{"compound": "a Si dangling bond (backed by two C and one O) near the interface of SiO2 on 3C-SiC(001)", "system": "0.7 Å into the 3C-SiC from interface 1", "method": "HISS", "remark": "one site in one model; the same calculation in HSE06 failed its lab check", "transition level above valence band of 3C-SiC (+1/0) [eV]": 1.70}